the reaction Ru(CH3CH(CH2)CH3)Cl(CO)3* + H* → RuCl(CO)3* + CH3CH(CH3)CH3* on Al/Ru-terminated RuAl(110) | rev-vdW-DF2 (remark: this method puts whole depositions too far uphill; a ligand is bound by another atom than usual) | reaction energy for separately adsorbed reactants and products: -0.18 eV